Simulation summary

rhombohedral MgMn$_2$GeO$_6$ (R3, No. 146) (lattice parameters set to MgMn$_2$SnO$_6$ values) was studied in PBEsol, where its net magnetic moment μ equals 0.8 μ_B/atom.